{"compound": "In2GaAlSe6", "space_group": "Cm", "method": "LDA", "remark": "doubtful: it includes the strain energy of another functional's geometry", "enthalpy of formation [eV atom⁻¹]": -0.54}
{"compound": "HfTiAg", "space_group": "I4mm", "method": "PET-OMat-S (machine-learned potential)", "remark": "without LO-TO splitting", "top zone-centre optical mode [cm⁻¹]": 235}
{"compound": "TaMo", "space_group": "Cmmm", "system": "(010)-oriented surface, 14.0 Å film", "method": "GGA-PBE", "surface formation energy [J/m²]": 2.53}
{"compound": "BiSb₃Se₆", "space_group": "Cm", "system": "v_Sb (q = 0) (site 1 of 3), 30-atom cell", "method": "r²SCAN+D3(BJ)", "mean outward displacement of first-shell atoms from the defect site [Å]": 0.040, "maximum host-atom displacement Δr_max [Å]": 0.320}